According to DFT-HSE06, RbAlP [C2/m] has a formation energy of -0.51 eV per atom.
At the vdW-DF-C09 level, TaVIr2 [P4/mmm] (3 + 3 superlattice) (remark: doubtful: it includes the strain energy of another functional's geometry) shows a formation energy of -0.55 eV per atom.
According to MACE-MPA-0 (machine-learned potential), BaNiS3 [P63/mmc] has a formation energy of -0.92 eV per atom.
According to AM05, ordered GaP0.5Sb0.25As0.25 [Pm] (2 + 2 superlattice) has a formation energy of -0.27 eV per atom.
According to HSE06+D3(BJ), ordered Hf0.25Zr0.25Ti0.5Te2 [P2/m] (1 + 1 superlattice) (remark: doubtful: it includes the strain energy of another functional's geometry) has a formation energy of -0.88 eV per atom.
According to WC, MgCoPtIn [P4/mmm] (2 + 2 superlattice) (remark: doubtful: it includes the strain energy of another functional's geometry) has a formation energy of -0.25 eV per atom.
As measured, CuTlSe2 (I-42d) has a formation enthalpy of -97.2 kJ/mol, or -0.252 eV/atom (298 K, EMF). According to DFT (LDA), chalcopyrite CuTlSe2 (remark: doubtful: it includes the strain energy of another functional's geometry) has a formation energy of -0.19 eV per atom.
According to DFT-HSE06, SnPbMg2Se2Te2 [P3m1] (1 + 1 superlattice) has a formation energy of -0.75 eV per atom.
At the DFT-HSE06 level, ordered ZnSi0.5Ge0.5PSb [P1] (1 + 1 superlattice) shows a formation energy of -0.15 eV per atom.
At the r2SCAN-L level, Hf3Zr3PtPd [R3] (1 + 1 superlattice) (remark: doubtful: it includes the strain energy of another functional's geometry) shows a formation energy of -0.37 eV per atom.
At the TM level, Pt6AgAu [P4/mmm] (1 + 1 superlattice) (remark: doubtful: it includes the strain energy of another functional's geometry) shows a formation energy of 0.04 eV per atom.
According to DFT-PBEsol, BaHOBr [P63mc] has a formation energy of -2.11 eV per atom.
At the r2SCAN+D3(BJ) level, ordered YSn0.5Ge0.5 [Amm2] (1 + 1 superlattice) (remark: doubtful: it includes the strain energy of another functional's geometry) shows a formation energy of -0.94 eV per atom.
At the DFT-PBEsol level, LaRuGe [P4/nmm] shows a formation energy of -0.69 eV per atom.
At the DFT-PBEsol level, Ta2NbMo3 [R-3m] shows a formation energy of 0.04 eV per atom.
According to AM05, Ti3Nb3Si2 [P21/m] (2 + 2 superlattice) (remark: doubtful: it includes the strain energy of another functional's geometry) has a formation energy of -0.40 eV per atom.